crystal	case	method	remark	log10 k_r (s⁻¹, ZPE-corrected, T = 125 °C)	log10 k_r (s⁻¹, ZPE-corrected, T = 400 °C)
Si dangling bond with three Si back-bonds in the near-interface region of Si(001) covered by SiO₂, model 3	0.8 Å into the Si from interface 2, total charge 0, reaction: Si• + HF → Si-F + H	HSE06 + transition-state theory with a kT/h prefactor	one path at one site in one model; the released atom ends up bonded, not free; the products have a lower arrangement; not checked against measurements	-3.4	3.5